Simulation summary

Within r2SCAN+U, Fe4Na3O8 (P-4, tetragonal) is found to have a density ρ of 3.42 g/cc and a decomposition energy ΔEd (compound minus competing phases) of 88 meV per atom.
Hf6Pt16Si7 (Fm-3m) was studied in DFT-r2SCAN, where its density ρ equals 16.11 g/cc, its decomposition energy ΔEd (compound minus competing phases) equals 57 meV per atom, its atomisation energy per atom equals 6.58 eV per atom and its DOS(EF) equals 0.33 per eV per atom.